First-principles data

Within RPBE//rev-vdW-DF2, H transfer from N2H4* to hfac* to form Hhfac* and NH2NH* on the Ir(111) surface (Hhfac: hexafluoroacetylacetone (enol), hfac: hexafluoroacetylacetonate) (remark: not checked against measurements) is found to have a ΔE_rxn (species adsorbed separately) of -0.32 eV.